DFT results

(NH2 + H)/AlN(10-10) at full coverage (one NH2 atop each surface Al, one H atop each surface N), band of the symmetric N-H stretch of NH2 bonded to Hf (2 modes per cell) at the reacting site after the step N-H* + N-Hf(NH2)3* → (N)2Hf(NH2)2* + NH3 (earlier: HfCl4 binds at N-H and loses Cl as HCl, then NH3 replaces the grafted group's Cl with NH2, releasing HCl (three times)), 0.9 nm² cell by DFT-PBEsol (remark: the product may have lower forms) => intensity-weighted centroid of the harmonic frequencies 3385 cm^-1
hydroxylated (101) face of α-cristobalite SiO2 with 4.9 OH nm⁻² present as single silanols, band of the bend of OH bonded to Si (the higher in wavenumber of 2 such; one mode per cell) at the reacting site before the step Hf-O-H* + ZnEt2 → Hf-O-ZnEt* + C2H6 (earlier: HfCl4 binds at O-H and loses Cl as HCl, then H2O replaces the grafted group's Cl with OH, releasing HCl (three times)), 1.6 nm² cell by rev-vdW-DF2 (remark: such values missed their lab check in r2SCAN+rVV10) => harmonic vibrational wavenumber ν̃ 1073 cm^-1
bare (0001) surface of α-Al2O3, gain peak (mostly the C-H stretch of CH3 bonded to N; the higher in wavenumber of 2 such) in the infrared difference spectrum (after less before, reacting groups only, field normal to the surface, 20 cm-1 line width) of the step SiMe2(NMe2)2 → SiMe2(NMe2)* + NMe2*, 1.4 nm² cell by r²SCAN+rVV10 (remark: such values missed their lab check in r2SCAN+rVV10; other bonds also changed, which the equation doesn't show; the product may have lower forms) => harmonic vibrational wavenumber ν̃ 3050 cm^-1
otherwise H-passivated (111) surface of Si, gain peak (mostly the B-H stretch of BH3 bonded to Si; the lower in wavenumber of 2 such) in the infrared difference spectrum (after less before, reacting groups only, field normal to the surface, 20 cm-1 line width) of the step B2H6(g) → BH3* + BH3(g) (at two neighbouring top atoms (bare Si and bare Si)), 1.2 nm² cell by r²SCAN+rVV10 (remark: the product may have lower forms) => harmonic vibrational wavenumber ν̃ 2235 cm^-1
Ru(0001) (clean), band of the skeletal bend at C bonded to two C, O and Ru (mixed with the skeletal bend at C bonded to two C and O; the 3rd highest in wavenumber of 4 such; one mode per cell) at the reacting site after the step Cu(acac)2 → Cu(acac)* + acac*, 1.0 nm² cell by r²SCAN+rVV10 (remark: such values missed their lab check in r2SCAN+rVV10; the product may have lower forms) => harmonic vibrational wavenumber ν̃ 430 cm^-1, harmonic frequency of the deuterated isotopologue (D replacing H) 402 cm^-1
β-phase Si3N4 (10-10) surface with areal densities of 4.5 NH2/nm² and 4.5 NH/nm², band of the rock of NH2 bonded to Si (the higher in wavenumber of 2 such; 2 modes per cell) at the reacting site after the step N-H* + HfCl4 → N-HfCl3* + HCl, 1.3 nm² cell by r²SCAN+rVV10 (remark: such values missed their lab check in r2SCAN+rVV10; the product may have lower forms) => intensity-weighted centroid of the harmonic frequencies 929 cm^-1, harmonic frequency of the deuterated isotopologue (D replacing H) 733 cm^-1
diamond-cubic Ge, N–C complex (N_Ge–C_Ge), at the measured lattice, charge -3, C1 symmetry, local vibrational mode: the 2nd highest of 5, an asymmetric Ge-C-Ge stretch by DFT-HSE06 => harmonic wavenumber for a supercell of 64 lattice sites with single-k-point sampling 612 cm^-1
(NH2 + H)/GaN(10-10) at full coverage (one NH2 atop each surface Ga, one H atop each surface N), band of the Ga-N stretch of NH2 bonded to Ga (one mode per cell) at the reacting site after the step N-H* + SiMe3(NMe2) → N-SiMe3* + HNMe2, 1.0 nm² cell by r²SCAN+rVV10 (remark: the product may have lower forms) => harmonic vibrational wavenumber ν̃ 594 cm^-1, harmonic frequency of the deuterated isotopologue (D replacing H) 577 cm^-1
hydroxylated monoclinic HfO2(-111) with terminal and bridging OH densities of 2.3 and 2.3 nm⁻² respectively, band of the torsion of OH bonded to Hf (mixed with the motion of the slab's own bonds; one mode per cell) at the reacting site before the step O-H* + RuCp2 → O-Ru(C5H5)* + CpH, 1.3 nm² cell by DFT-PBEsol (remark: such values missed their lab check in r2SCAN+rVV10; less sure, as it couples to atoms that were held) => harmonic vibrational wavenumber ν̃ 545 cm^-1
clean Si0.5Ge0.5(001) (2 × 1), band of the Si-C stretch of CH3 bonded to Si (mixed with the wag of SiH2 bonded to C and Si; one mode per cell) at the reacting site after the step SiH3CH3(g) → SiH2CH3* + H* (at the two atoms of one dimer (bare Si and bare Si)), 2.5 nm² cell by r²SCAN+rVV10 (remark: the product may have lower forms) => harmonic vibrational wavenumber ν̃ 708 cm^-1, harmonic frequency of the deuterated isotopologue (D replacing H) 630 cm^-1
bare β-Ga2O3(010), band of the C-H stretch of CH3 bonded to Si (mixed with the antisymmetric C-H stretch of CH3 bonded to N; one mode per cell) at the reacting site after the step SiMe3(NMe2) → SiMe3* + NMe2*, 1.4 nm² cell by r²SCAN+rVV10 (remark: such values missed their lab check in r2SCAN+rVV10; the product may have lower forms) => harmonic vibrational wavenumber ν̃ 3053 cm^-1, 0→1 transition wavenumber (Morse oscillator estimate) 2922 cm^-1, harmonic frequency of the deuterated isotopologue (D replacing H) 2251 cm^-1
Ir(111) (clean), band of the umbrella of CH3 bonded to Pt (2 modes per cell) at the reacting site after the step Pt(MeCp)Me3 → Pt(MeCp)Me2* + Me*, 1.0 nm² cell by r²SCAN+rVV10 (remark: such values missed their lab check in r2SCAN+rVV10; other bonds also changed, which the equation doesn't show; the product may have lower forms) => intensity-weighted centroid of the harmonic frequencies 1214 cm^-1, harmonic frequency of the deuterated isotopologue (D replacing H) 927 cm^-1
rock salt MgO, Na–B complex (Na_Mg–B_Mg), charge -1, Cs symmetry, local vibrational mode: the highest of 3 by DFT-r2SCAN (remark: its lab check passed, but had no case like this) => ω_harm 793 cm^-1, ω_harm (defect B: ¹¹B → ¹⁰B) 818 cm^-1
amorphous InGaZnO4 surface carrying 6.9 × 10¹⁴ OH/cm², band of the symmetric Si-C stretch of CH3 bonded to Si (one mode per cell) at the reacting site before the step O-H* + O-SiMe2(NMe2)* → (O)2SiMe2* + HNMe2 (earlier: SiMe2(NMe2)2 binds at O-H and loses NMe2 as HNMe2), 1.2 nm² cell by DFT-PBEsol (remark: such values missed their lab check in r2SCAN+rVV10; one small patch, and a learned potential made the glass) => harmonic vibrational wavenumber ν̃ 668 cm^-1
zinc blende AsGa (F-43m, cubic), Be–As complex (Be_Ga–As_Ga), charge +1, Cs symmetry, local vibrational mode: the highest of 3 by RPBE at r²SCAN's lattice => harmonic wavenumber for a supercell of 64 lattice sites with single-k-point sampling 537 cm^-1
zinc blende AlAs, H–C complex (H_i–C_As), charge -2, C2v symmetry, local vibrational mode: the 10th highest of 14, mostly of atoms other than the defect's H and C, in a phonon gap by DFT-r2SCAN (remark: its lab check passed, but had no case like this) => ω_harm 295 cm^-1
4H-SiC (P63mc), interstitial C next to interstitial F, 4H polytype, charge -2, Cs symmetry, local vibrational mode: the only one found about its light atoms, mainly a stretch of C-C by PBEsol at r²SCAN's lattice (remark: further local modes may be missing) => ω_harm 1278 cm^-1
cubic diamond (C), interstitial C (C_i), charge -1, D2 but nearly D2d symmetry, local vibrational mode: the 2nd highest of 2 by HSE06 at r²SCAN's lattice => ω_harm 1603 cm^-1
bare Mo(110), band of the antisymmetric Mo-C stretch of C bonded to three Mo, O and W (the 2nd highest in wavenumber of 3 such; one mode per cell) at the reacting site after the step W(CO)6 → W(CO)5* + CO*, 1.1 nm² cell by DFT-PBEsol (remark: such values missed their lab check in r2SCAN+rVV10; the product may have lower forms) => harmonic vibrational wavenumber ν̃ 391 cm^-1
hydroxylated hexagonal La2O3(0001) surface with 10.0 OH/nm², band of the bend of OH bonded to Hf and La (mixed with the bend of OH bonded to three La; one mode per cell) at the reacting site after the step O-H* + O-HfCl3* → (O)2HfCl2* + HCl (earlier: HfCl4 binds at O-H and loses Cl as HCl), 1.2 nm² cell by r²SCAN+rVV10 (remark: such values missed their lab check in r2SCAN+rVV10; one of several forms of this termination; the product may have lower forms) => harmonic vibrational wavenumber ν̃ 646 cm^-1, harmonic frequency of the deuterated isotopologue (D replacing H) 482 cm^-1